First-principles data

We ran r2SCAN+SOC on a substitutional Zn impurity at the Au site in AuBa (Pnma, #62) (1 of 16 replaced) (remark: doubtful: it includes the strain energy of another functional's geometry) and found that its substitutional energy is 1.18 eV.
We ran r2SCAN meta-GGA on a substitutional B impurity at the C site in KC (I41/acd, #142) (1 of 16 replaced) and found that its substitutional energy is 2.35 eV.
We ran MACE-MPA-0 (machine-learned potential) on a substitutional Ag impurity at the Cu site in CuZrGe (P4/nmm, #129) (1 of 8 replaced) and found that its substitutional energy is 0.55 eV.
When a substitutional Te impurity at the S site in CuCNS (P63mc, #186) (1 of 8 replaced) is calculated with BLYP (remark: doubtful: it includes the strain energy of another functional's geometry), the substitutional energy is 0.84 eV.
When a substitutional As impurity at the S site (site 2 of 3) in W3NbS3Se5 (Pm, #6) (1 of 6 replaced) is calculated with rev-vdW-DF2, the substitutional energy is 2.20 eV.
We ran r2SCAN meta-GGA on a substitutional Mn impurity at the Ni site in NiY2N2 (I4/mmm, #139) (1 of 5 replaced) and found that its substitutional energy is 0.03 eV.
We ran DFT (PBEsol) on a substitutional Rb impurity at the Cs site in KCsCl2F2 (I4mm, #107) (1 of 5 replaced) and found that its substitutional energy is -0.02 eV.
We ran HSE06 hybrid DFT on Mg substituting for In in Yb2Pd2In (P4/mbm) (1 in 6) and found that its substitutional energy is 0.41 eV.
We ran r2SCAN+D3(BJ)-ATM on Bi substituting for S (site 3 of 3) in Cu2SnS3 (Cc) (1 in 18) and found that its substitutional energy is 2.41 eV.
When a substitutional Au impurity at the Pt site (site 1 of 3) in monoclinic Pt3Si (1 of 24 replaced) is calculated with PET-OMat-S (machine-learned potential), the substitutional energy is 0.80 eV.
When a substitutional Co impurity at the Fe site in FeTiO4 (I-4m2, #119) (1 of 5 replaced) is calculated with DFT (PBEsol), the substitutional energy is 0.87 eV.
When a substitutional Pb impurity at the Sn site (3-fold site) in Sn3O4 (tritin tetraoxide) (P21/c, #14) (1 of 12 replaced) is calculated with r2SCAN meta-GGA (remark: doubtful: it includes the strain energy of another functional's geometry), the substitutional energy is 0.25 eV.
When a substitutional Cl impurity at the O site (4-fold site) in Nb4BaO6 (Cmmm, #65) (1 of 18 replaced) is calculated with r2SCAN meta-GGA, the substitutional energy is 5.78 eV.
When a substitutional Ni impurity at the Cu site in CuK2P (Cmcm, #63) (1 of 8 replaced) is calculated with r2SCAN+rVV10, the substitutional energy is 0.50 eV.
We ran r2SCAN meta-GGA on S substituting for O in Hg5O4Cl2 (Ibam) (1 in 16) and found that its substitutional energy is 0.42 eV.
We ran r2SCAN meta-GGA on a substitutional I impurity at the Se site (site 2 of 3) in monoclinic gallium sesquiselenide (1 of 30 replaced) (remark: doubtful) and found that its substitutional energy is 1.86 eV.